Crystal, Symmetry, Case, Functional, Remark, Result
LaFeRhSi2, I-4m2, -, DFT-r2SCAN, -, bulk elastic modulus 110 GPa
Bi2NiO6 (bismuth nickel oxide), "P42/mnm, #136", "temperature: 300, mass of: Bi, mass: 96.0", "Boltzmann equation in the hybrid HSE06, with Bi's mass set to 96", -, "HSE06-BTE average phonon linewidth normalized by frequency at 300 K with mass substitution on one element 1.18 %; κC/(κP + κC) at T = 300 K (phonon BTE, HSE06, mass substitution on one element) 2.72 %; relative contribution of four-phonon processes to the scattering of heat-carrying modes at 300 K, from the HSE06 Boltzmann transport equation with the atomic mass of one element modified 7.4 %; median mean free path for heat conduction at 300 K from the phonon Boltzmann equation with HSE06 and a modified mass for one element 50.2 nm"
CaTi2O5 (calcium titanium oxide), "Cmcm, #63", -, DFT-r2SCAN, -, modulus of rigidity (G) 67 GPa; E-modulus 178 GPa
Sr2IrO4 (strontium iridium oxide), "I4/mmm, #139", -, DFT-r2SCAN, -, modulus of rigidity (G) 68 GPa; E-modulus 178 GPa
Hf5Bi4, P63/mcm, -, DFT-r2SCAN, -, volumetric mass density 13.64 g/cc; formation energy ΔEcp relative to the most competing phases 137 meV/atom; E_coh 4.65 eV/atom; DOS at the Fermi level 0.62 per eV per atom
Ba2Cu2ThS5 (barium copper thorium sulfide), "C2/m, #12", "temperature: 300, mass of: Cu, mass: 250.0", "Boltzmann equation in r²SCAN+rVV10, with Cu's mass set to 250", -, "average lattice thermal conductivity at 300 K (BTE, r2SCAN) with the atomic mass of one element changed 1.35 W m-1 K-1; lattice thermal conductivity along the most conductive direction at 300 K (BTE, r2SCAN, atomic mass of one element changed) 1.76 W m-1 K-1; smallest principal component of the lattice thermal conductivity tensor at 300 K from the Boltzmann transport equation with r²SCAN and a modified mass for one element 1.02 W m-1 K-1; ratio of κph along the most conductive direction to that along the least conductive at 300 K with one element assigned a different mass (Boltzmann transport, r²SCAN meta-GGA) 1.72; κ_lat (avg., isotopically pure, 300 K, r2SCAN-BTE, mass of one element modified) 1.36 W m-1 K-1; mean relative phonon linewidth at 300 K (BTE, r2SCAN, one element's mass changed) 4.16 %"
Sn4As3 (tin arsenide), "R-3m, #166", -, DFT-r2SCAN, -, "r2SCAN electron-phonon resistivity at 300 K in the lowest-resistivity direction 19.08 micro-ohm cm; ρ_max/ρ_min over crystal directions in r2SCAN 2.06; phonon-limited resistivity at 77 K from the Ziman formula (r2SCAN) 4.41 micro-ohm cm; temperature coefficient of resistivity (TCR) due to electron-phonon scattering at 300 K, calculated with r2SCAN 0.349 % per K; Drude relaxation time at 300 K (r2SCAN) 8.6 fs; r2SCAN plasma frequency 4.98 eV"
Ba4SI3, "P2/c, #13", -, DFT-r2SCAN, -, atomic volume 40 Å^3/atom
VO (vanadium oxide), "Pmmn, #59", "temperature: 300, grain: 20, mass of: O, mass: 32.0", "Boltzmann equation in the hybrid HSE06, with O's mass set to 32", without scattering by spins, "average κL at 300 K (HSE06 BTE, one element's mass modified) 63.46 W m-1 K-1; κL along the highest-κL direction with one element's mass modified (BTE, HSE06, 300 K) 76.76 W m-1 K-1; lattice thermal conductivity along the least conductive direction at 300 K (BTE, HSE06, atomic mass of one element changed) 52.58 W m-1 K-1; ratio of maximum to minimum directional lattice thermal conductivity at 300 K from the Boltzmann transport equation with HSE06 and a modified atomic mass for one element 1.46; directionally averaged lattice thermal conductivity of the isotopically pure crystal at 300 K from the Boltzmann transport equation using HSE06, with an altered atomic mass for one element 63.62 W m-1 K-1; κL along a at 300 K (HSE06 BTE, one element's mass changed) 76.76 W m-1 K-1"
ordered Mg0.5Cd0.5O, "Pna21, #33", temperature: 300, Boltzmann equation in r²SCAN, -, "average κL at 300 K (BTE, r2SCAN) 11.19 W m-1 K-1; minimum principal component of κph(300 K) from the BTE at the r²SCAN level 10.12 W m-1 K-1; max-to-min anisotropy ratio of the phonon thermal conductivity at 300 K from r²SCAN BTE calculations 1.19; mean relative spectral width of the phonon modes at 300 K from Boltzmann transport theory at the r²SCAN level 0.99 %; off-diagonal fraction κOD/κL at 300 K (BTE, r2SCAN) 1.57 %"
Cr-Al compound CrAl3, "Pm-3m, #221", -, DFT-r2SCAN, -, magnetic moment per atom 0.7 μB/atom
Sc3As2Se, "Immm, #71", -, DFT-r2SCAN, -, "electron–phonon coupling constant times mean square phonon energy (r2SCAN, including any spin–orbit correction) 128 meV²; ω_log (r2SCAN, with any SOC correction) 23.2 meV"
Ba5Bi3O (barium bismuth oxide), "Fmmm, #69", temperature: 300, DFT-r2SCAN, -, phonon thermal conductivity along the c axis at 300 K from r2SCAN Boltzmann transport calculations 0.50 W m-1 K-1
Ga2Ge2O7, "P-1, #2", temperature: 300, "Boltzmann equation in PET-MAD, on a structure that the potential relaxed and DFT didn't", -, "proportion of lattice thermal conductivity due to interband phonon tunnelling at 300 K (Boltzmann transport, machine-learned interatomic potential) 11.93 %; relative contribution of four-phonon processes to the scattering of heat-carrying modes at 300 K, from the Boltzmann transport equation with a machine-learned potential 6.3 %; thermal-conductivity-weighted median phonon mean free path at 300 K from the BTE with a machine-learning interatomic potential 22.7 nm; MLIP lattice thermal conductivity in the a direction at 300 K from the phonon BTE 5.45 W m-1 K-1; lattice thermal conductivity along the b axis at 300 K from the Boltzmann transport equation with a machine-learning potential 5.60 W m-1 K-1; c-axis phonon thermal conductivity κph at T = 300 K (Boltzmann transport equation, MLFF) 3.90 W m-1 K-1"
chalcopyrite ZnSiAs2, -, temperature: 600, DFT-r2SCAN, -, "largest principal value of the r2SCAN BTE lattice thermal conductivity tensor at 600 K 10.12 W m-1 K-1; Tr(κL)/3 of the isotopically pure material at 600 K (BTE, r2SCAN functional) 10.00 W m-1 K-1; relative weight of four-phonon processes in the scattering of heat-conducting phonons at 600 K (r2SCAN Boltzmann transport) 17.5 %; thermal-conductivity-weighted median phonon mean free path at 600 K from r2SCAN BTE calculations 109.2 nm; a-axis lattice thermal conductivity at 600 K (r2SCAN, phonon BTE) 10.12 W m-1 K-1; phonon thermal conductivity along b at 600 K from r²SCAN Boltzmann transport calculations 10.12 W m-1 K-1"
CuInSnS4 thiospinel, "Imma, #74", temperature: 300, DFT-HSE06, -, "lattice thermal cond. κ_latt ∥ c (T = 300 K, HSE06, Boltzmann eq.) 2.59 W m-1 K-1"
Zr2V2C3, C2/m, -, DFT-r2SCAN, -, bulk elastic modulus 207 GPa
B2 YMg, "Pm-3m, #221", -, DFT-r2SCAN, -, 555 nm reflectivity contrast between light polarizations 0 points
Pr-Cd compound Pr2Cd5, "Ibam, #72", -, DFT-r2SCAN, -, "intermediate-to-maximum principal plasma frequency ratio 0.83; solar absorptance of a flat surface 43 %; T_vis (daylight, 10 nm thick film) 22 %; −Re(ε)/Im(ε) at a wavelength of 633 nm 0.00; optical reflectance for 633 nm light 49 %; 633 nm reflectivity contrast between light polarizations 6 points"
CrO(PO4), "Pnma, #62", -, r²SCAN+rVV10, -, formation enthalpy -2.1 eV/atom
Cu2ZnSiTe4, I-4, -, DFT-r2SCAN, -, atomic volume 27 Å^3/atom
MoTeSe, "P-3m1, #164", temperature: 300, HSE06+D3, -, "lattice thermal conductivity along the most conductive direction at 300 K from the Boltzmann transport equation with HSE06 33.68 W m-1 K-1; mean lattice contribution to the thermal conductivity at 300 K with all elements monoisotopic (Boltzmann equation, HSE06) 26.07 W m-1 K-1; 4-phonon scattering normalised by total scattering for heat-transporting modes at 300 K (phonon Boltzmann equation, HSE06 hybrid DFT) 1.9 %; thermal-conductivity-weighted median phonon mean free path at 300 K from HSE06 BTE calculations 108.0 nm; lattice contribution to the a-axis thermal conductivity at 300 K (HSE06 + BTE) 33.68 W m-1 K-1; κ_lat along the b axis at 300 K from the phonon Boltzmann equation in HSE06 33.68 W m-1 K-1"
CdZnSeS, R3m, -, perturbation theory (r²SCAN), -, AMSET input high-frequency relative permittivity 6.0
InTe (indium telluride), "R3m, #160", -, DFT-r2SCAN, -, clamped-ion permittivity ε∞ computed with the r2SCAN functional 9.16